Compound	System	Theory	Remark	e²Qq/h (¹⁴N) [MHz]	Atomic spin population (Voronoi partitioning) [electrons]
GaN (gallium mononitride)	P_N–P_N center, charge +1, spin 1/2, about Cs symmetry, nucleus: N with 4 Ga at 1.92 to 1.96 Å, 3.3 Å from the atom with the most spin, mean of 2 alike	r2SCAN on HSE06 geometries	this charge is never the stable one	0.24	0.062